DFT results

According to DD-PBE0 on HSE06 geometries, a defect pair of substitutional Al and substitutional Au in silicon (charge 0, spin 1, about C3v symmetry, nucleus: Si with 4 Si at 2.36 to 2.37 Å, 5.78 Å from the atom with the most spin, mean of 3 alike) (remark: the ground state is unsure) has a net unpaired spin inside the atomic Voronoi polyhedron of 0.020 electrons.

At the r²SCAN on HSE06 geometries level, Pt at the Si position in zinc-blende Si0.5Ge0.5 (an ordered alloy, charge +1, spin 1/2, about C3v symmetry, nucleus: Pt with 4 Ge at 2.42 to 2.43 Å, part of the defect and with the most spin) (remark: sensitive to the k-mesh) shows a net unpaired spin inside the atomic Voronoi polyhedron of 0.212 electrons.